Computed values

1. InSnF3 [Cm]: r2SCAN+rVV10 and r2SCAN (remark: signs depend on the cell's orientation) piezoelectric stress coefficient (e11) 0.62 C/m², piezoelectric stress coefficient (e12) 0.44 C/m², piezoelectric stress coefficient (e13) -0.39 C/m², piezoelectric stress coefficient (e15) 0.39 C/m², piezoelectric stress coefficient (e24) 0.56 C/m², piezoelectric stress coefficient (e26) 0.23 C/m²
2. orthorhombic silver tantalum sulfide (Ag₃TaS₄) [Pmn2₁]: DFT (r2SCAN) rms displacement at 298 K (S, a) 0.169 Å, rms displacement at 298 K (S, b) 0.167 Å, rms displacement at 298 K (S, c) 0.157 Å
3. tetragonal sodium gold oxide (Na₃AuO₂) [P4₂/mnm]: DFT (r2SCAN) vibrational free energy (50 K) 44 meV/atom, vibrational free energy (100 K) 41 meV/atom, vibrational free energy (200 K) 24 meV/atom, vibrational free energy (298 K) -1 meV/atom, vibrational free energy (600 K) -120 meV/atom, vibrational free energy (1000 K) -335 meV/atom
4. MnAsSe4 [C2/m], at 600 K: r2SCAN+rVV10 median speed (heat carriers along the worst direction) 1.3 km/s, median lifetime (heat carriers along the worst direction) 26 ps
5. cubic perovskite CsSrF₃, electron carriers: r2SCAN+SOC highest power factor over relaxation time (300 K) 2.8 ×10¹⁰ W/(m K² s), highest power factor over relaxation time (600 K) 7.9 ×10¹⁰ W/(m K² s), highest power factor over relaxation time (900 K) 14 ×10¹⁰ W/(m K² s)
6. trigonal Y₂O₂Se [P-3m1], calculated at 600 K: DFT (r2SCAN) frequency below which heat is carried (50%) 95 cm-1, frequency below which heat is carried (90%) 156 cm-1
7. tetragonal magnesium arsenide (MgAs₂) [I4₁22], mobile holes (h⁺): HSE06+SOC highest power factor over relaxation time (with a coefficient of at least 100 microvolt per K, 300 K) 2.6 ×10¹⁰ W/(m K² s)
8. BaMg5Bi4 [P-3m1]: r2SCAN+rVV10 (remark: without LO-TO splitting) highest zone-center phonon 238 cm-1